We ran r2SCAN meta-GGA on an O atom (bonded to 1 In and 3 Zn; 2.90 Å from the defect) at interstitial H (charge -1; as H on metal; nearest metals Zn at 1.8 Å, In at 2.0 Å, In at 2.1 Å, Zn at 2.9 Å and Zn at 2.9 Å) in amorphous indium-zinc oxide (1:2 In:Zn) (remark: not checked against measurements; a learned potential made the glass; usually not the lowest form at this charge; includes a lasting rearrangement of the glass; without the cell's charged background, about 0.2 eV higher per unit of positive charge; with the core hole its sign may differ) and found that its initial-state O 1s core-level binding energy shift relative to the O average in the defect-free film is -0.04 eV and its defect-induced initial-state shift in the O 1s binding energy of the same atom is 0.03 eV.